Simulation summary

According to r2SCAN, the (10-10) surface of H4NF [P63mc] (11.3 Å film) has an ionization potential of 7.09 eV.
At the PBEsol level, a (11-20)-oriented CdPbSTe surface [R3m, no. 160] (4.3 Å thick film) shows an electron affinity of 3.21 eV.